Computed values

ZnFeInO<sub>4</sub> in P-6m2, #187 / r²SCAN+U / magnetic moment 0.0 μB per atom
CoInIrS<sub>4</sub> in P4<sub>1</sub>22, #91 / r²SCAN+rVV10 / atomic volume 19 Å^3/atom
Sn2(PO4)Cl in P21, reaction: cathode_Li / the RPA on a reaction (on r²SCAN's orbitals, with some energies from r²SCAN+rVV10) (remark: from its rivals) / average discharge voltage to a 1.5 V cutoff vs. Li metal (RPA) 2.60 V
Sb2O5 in C2/c / r²SCANh / magnetic moment 0.0 μB per atom